First-principles data

Formula, Theory, Remark, Result
"Fm-3m CdF2(111) on Pnma MoO3(100), fit 2", r2SCAN+rVV10 with HSE06 band edges, -, valence band lineup (CdF2 measured from MoO3) -0.113 eV; conduction band lineup (CdF2 measured from MoO3) 1.91 eV
PbTe(110) (Fm-3m)/As2Te3(001) (C2/m) heterostructure, r2SCAN+rVV10 with HSE06 band edges, -, valence band lineup (PbTe measured from As2Te3) 0.129 eV; conduction band lineup (PbTe measured from As2Te3) -0.151 eV
"ZrO2(210) (Pca2_1)/Si2N2O(100) (Cmc2_1) heterostructure, lattice match 3", r2SCAN+rVV10 with HSE06 band edges, -, valence band lineup (ZrO2 measured from Si2N2O) -0.766 eV; conduction band lineup (ZrO2 measured from Si2N2O) -1.92 eV
"K2O(111) (Fm-3m)/BaCu2O2(112) (I4_1/amd) heterostructure, lattice match 2", r2SCAN+rVV10 with HSE06 band edges, -, valence band lineup (K2O measured from BaCu2O2) 1.55 eV; conduction band lineup (K2O measured from BaCu2O2) 2.18 eV
CaF2(111) (Fm-3m)/TlErS2(0001) (R-3m) heterostructure, r2SCAN+rVV10 with HSE06 band edges, 4f levels left out, valence band lineup (CaF2 measured from TlErS2) -5.42 eV; conduction band lineup (CaF2 measured from TlErS2) 2.26 eV
MgTe2(100) (Pa-3)/Al2O3(01-12) (R-3c) heterostructure, r2SCAN+rVV10 with HSE06 band edges, -, valence band lineup (MgTe2 measured from Al2O3) 4.02 eV; conduction band lineup (MgTe2 measured from Al2O3) -2.43 eV
InAs(110) (F-43m)/Bi2O2Te(103) (I4/mmm) heterostructure, r2SCAN+rVV10 with HSE06 band edges, -, valence band lineup (InAs measured from Bi2O2Te) -0.208 eV; conduction band lineup (InAs measured from Bi2O2Te) -0.118 eV
Fm-3m SrO(100) on R-3c NaNO3(10-14), r2SCAN+rVV10 with HSE06 band edges, -, valence band lineup (SrO measured from NaNO3) 3.17 eV; conduction band lineup (SrO measured from NaNO3) 2.82 eV
SrCl2(110) (Fm-3m)/Sr2NI(0001) (R-3m) heterostructure, r2SCAN+rVV10 with HSE06 band edges, -, valence band lineup (SrCl2 measured from Sr2NI) -0.930 eV; conduction band lineup (SrCl2 measured from Sr2NI) 2.92 eV
CsCl(110) (Pm-3m)/Ca2SnO4(010) (Pbam) heterostructure, r2SCAN+rVV10 with HSE06 band edges, -, valence band lineup (CsCl measured from Ca2SnO4) -0.967 eV; conduction band lineup (CsCl measured from Ca2SnO4) 1.15 eV
LiZnN(110) (F-43m)/AlAsO4(01-12) (P3_121) heterostructure, r2SCAN+rVV10 with HSE06 band edges, -, valence band lineup (LiZnN measured from AlAsO4) 3.95 eV; conduction band lineup (LiZnN measured from AlAsO4) -0.381 eV
La2O3(01-11) (P-3m1)/SrO(100) (Fm-3m) heterostructure, r2SCAN+rVV10 with HSE06 band edges, -, valence band lineup (La2O3 measured from SrO) -0.527 eV; conduction band lineup (La2O3 measured from SrO) -0.0274 eV
"Fm-3m NaF(100) on Fm-3m BaSe(100), fit 2", r2SCAN+rVV10 with HSE06 band edges, -, valence band lineup (NaF measured from BaSe) -4.37 eV; conduction band lineup (NaF measured from BaSe) 1.79 eV
Zn2SnO4(010) (Imma) [spinel (110)]/SrZrO3(110) (Pm-3m) heterostructure, r2SCAN+rVV10 with HSE06 band edges, -, valence band lineup (Zn2SnO4 measured from SrZrO3) -0.224 eV; conduction band lineup (Zn2SnO4 measured from SrZrO3) -2.26 eV
GaP(110) (F-43m)/MoO3(100) (Pnma) heterostructure, r2SCAN+rVV10 with HSE06 band edges, -, valence band lineup (GaP measured from MoO3) 2.26 eV; conduction band lineup (GaP measured from MoO3) 1.27 eV
NaI(100) (Fm-3m)/Na3OCl(100) (Pm-3m) heterostructure, r2SCAN+rVV10 with HSE06 band edges, -, valence band lineup (NaI measured from Na3OCl) -0.209 eV; conduction band lineup (NaI measured from Na3OCl) 0.599 eV